compound; symmetry; functional; remark; calculated bandgap [eV]
cubic CrFeCoGe; F-43m, cubic; optB86b-vdW; doubtful; 0.0
YGeS; P4/nmm; rev-vdW-DF2; -; 0.0
hexagonal SrMg3Cd2; P6/mmm, hexagonal; DFT-HSE06; -; 0.0
Sc2AsTe; R-3m; r2SCAN+SOC; -; 0.0